chalcopyrite zinc germanium arsenide, (110) surface plane / DFT (r2SCAN) / surface energy: 0.71 J/m²
rhombohedral PbHf(BO$_3$)$_2$ (R$\bar{3}$) / DFT (r2SCAN) / bulk modulus: 116 GPa
half-Heusler zirconium nickel tin (F$\bar{4}$3m) / DFT (r2SCAN) / density: 7.81 g/cm³ / energy above competing phases: -204 meV/atom / cohesive energy: 5.29 eV/atom; vs measured: density = 7.81 g/cm³ (MgAgAs type, X-ray density, X-ray powder diffraction)
cubic CaGa$_2$O$_4$ (calcium gallate) (Fd$\bar{3}$m), (311) surface plane / DFT (r2SCAN) / surface energy: 0.93 J/m²
tetragonal Ca$_3$Ag$_8$PdV$_{16}$O$_{48}$ (P4), (111) surface plane / DFT (r2SCAN) (remark: may be polar) / surface energy: 0.71 J/m²
tetragonal NaCuSe (P4/nmm) / DFT (r2SCAN) / electronic permittivity by r2SCAN: 7.16
cubic Cu$_3$Pt$_2$Ta$_2$O$_{12}$ (Pn$\bar{3}$), (111) surface plane / r²SCAN+U (remark: may be polar) / surface energy: 1.83 J/m²
TaIr2 (Pnma), no spin / DFT (r2SCAN) / density: 20.47 g/cm³ / cohesive energy: 8.08 eV/atom / states at Fermi level: 0.476 per eV per atom